DFT results

formula	space group	method	modulus of rigidity (G) [GPa]	E-modulus [GPa]
MnNi3Ga	Immm	r²SCAN	75	197
tantalum sulfide Ta7S12	C2/m	r²SCAN+rVV10	38	97
C2Hf3O	C2/m	r²SCAN+rVV10	165	401
La-Ni-In compound LaNi5In	P6_3/mmc	r²SCAN	49	131
inverse perovskite OPbYb3	-	r²SCAN	49	118
Ce-Mg-Ni compound CeMgNi4	F-43m	r²SCAN	59	155
Sr2SF2	P-3m1	r²SCAN	35	87
Ca2CoOsSi2	P-4m2	r²SCAN	51	124
Ta3Si	P42/n	r²SCAN	96	252
Na2MnO3	C2/m	r²SCAN+U	77	189
Nb-W-Mo compound Nb2W3Mo4	P-3m1	r²SCAN	121	315
titanium tantalum carbide Ti4Ta2C5	C2/m	r²SCAN	171	411